Within rev-vdW-DF2, the band of the Si-O stretch of OH bonded to Si (mixed with the motion of the slab's own bonds; bend of OH bonded to Si; the higher in wavenumber of 2 such; 8 modes per cell) at the reacting site before the step O-MoOCl3* + H → O-MoOCl2* + HCl (earlier: MoOCl4 binds at O-H and loses Cl as HCl) on hydroxylated (101) face of α-cristobalite SiO$_2$ with 4.9 OH nm⁻² present as single silanols (slab model with a cell area of 1.6 nm²) (remark: not checked against measurements) is found to have an infrared intensity (per cell, field normal to the surface) of 750 km/mol.
N$_2$H$_4$ on Mo(321) with 5.4 preadsorbed I atoms per nm² (periodic surface cell of 1.11 square nanometres) was studied in rev-vdW-DF2, where its shortest bond from adsorbate N to surface Mo equals 2.23 Å, its N-H bond length within the adsorbate equals 1.03 Å and its N-N bond length within the adsorbate equals 1.46 Å.
the intermediate in aqueous H$_2$O$_2$ oxidation of the Si-Si bond of SiH(SiH$_3$)$_2$-SiH$_3$, a silicon cluster model (2 further explicit waters, etchant at 1 mol/L, multistep oxidation; at this point: with the bond whole) was studied in B3LYP-D4/C-PCM, where its Si-Si distance (bond to the leaving group) equals 2.385 Å.
Within PBEsol on HSE06 geometries, the ($\mathrm{F_{O}}$–$\mathrm{Cl_{O}}$) defect complex in baddeleyite (ZrO$_2$) (charge -1, spin 1/2, on the O site with 3 Zr at a mean 2.09 Å and the O site with 3 Zr at a mean 2.09 Å, about C1 symmetry, nucleus: Zr with 7 O at 2.06 to 2.26 Å, 3.19 Å from the atom with the most spin) (remark: not checked against measurements; this charge is never the stable one) is found to have a quadrupole coupling eQVzz/h of ⁹¹Zr of -11.5 MHz.
Within DFT-HSE06, a Zn atom (bonded to 4 O at 1.86 to 2.18 Å; 2.7 Å from the defect's centre; 2.6 Å into the amorphous InGaZn4O7 from the interface) at an O vacancy (charge +2; 2.7 Å into the amorphous InGaZn4O7 from the interface) in a stack of amorphous HfO$_2$ film on amorphous InGaZn$_4$O$_7$ (remark: one small model of the interface; includes a wider rearrangement of the stack) is found to have an intrinsic-atomic-orbital (IAO) charge of Zn (ground state) of 1.48 e.
aluminum on the indium site with added fluorine near the interface of a-HfO$_2$ on a-In$_2$O$_3$ (0.3 Å from interface 1 on the amorphous In$_2$O$_3$ side) was studied in HISS (remark: one site in one model; the passivant doesn't stay bonded at the defect; its depth differs with its charge; the same calculation in HSE06 missed its lab check), where its transition level above valence band of amorphous In2O3 (0/-1) equals 1.45 eV.
Within DFT-r2SCAN, N-doped Pca2₁ HfO$_2$ with N substituting on 3.12% of the anion sublattice and compensating O vacancies on 1.56% of O sites (coherent with the polar phase's (001) plane at 0% biaxial strain, in its own energetically preferred orientation, Hf$_{32}$O$_{61}$N$_2$ simulation cell) (remark: not checked against measurements) is found to have an energy relative to the polar Pca21 film of 0.0 meV per formula unit.
Within DD-RSH-CAM, the $\mathrm{Cd_{Si}}$ defect in zircon-type ZrSiO$_4$ (remark: this charge state isn't settled) is found to have a distance from the Cd atom to its nearest neighbour, O (charge +3) of 2.01 Å, a displacement of the Cd atom from the lattice site (charge +3) of 1.79 Å, a distance from the Cd atom to its nearest neighbour, O (charge +1) of 1.97 Å, a displacement of the Cd atom from the lattice site (charge +1) of 1.40 Å, a distance from the Cd atom to its nearest neighbour, O (charge -2) of 2.01 Å and a displacement of the Cd atom from the lattice site (charge -2) of 0.02 Å.